When gamma-Ge3N4 (Fd-3m) is calculated with PBEsol (remark: doubtful), the energy relative to the P63/m structure is 17.63 meV/atom.
When beta-Si3N4 (P63 starting geometry) is calculated with non-SCC DFTB (tight binding), the energy relative to the P63/m structure is 0.00 meV/atom.